r²SCAN gives CaAg2Ge in Cmc21 a width of hyperbolic range of 0.00 eV and a mean interband ε2 from 800 to 2500 nm of 19.
r²SCAN predicts that AgPd2Ba3 in R-3c, No. 167 has a width of hyperbolic range of 0.00 eV and a mean interband ε2 from 800 to 2500 nm of 17.